compound  symmetry  functional  magnetic moment [μ_B/atom]
gallium silicide GaSi  R3̄m  r2SCAN  0.00